DFT results

At the optB88-vdW level, cubic TiRuNiAl (F-43m) shows an electronic DOS in a window of about ±0.2 eV centered on the Fermi energy of 0.760 states/eV per atom and an average Fermi velocity of 3.198 10⁵ m/s.
At the DFT-PBEsol level, Ni2In3 (P-3m1) shows an electronic DOS in a window of about ±0.2 eV centered on the Fermi energy of 0.325 states/eV per atom.
At the DFT (LDA) level, hexagonal WPt5 (P-62m) (uniaxially strained by +2% along [1-100]) shows an electronic DOS in a window of about ±0.2 eV centered on the Fermi energy of 1.095 states/eV per atom.
According to LAK, trigonal MgLaNi2Si2 (P-3m1) has an electronic DOS in a window of about ±0.2 eV centered on the Fermi energy of 0.598 states/eV per atom.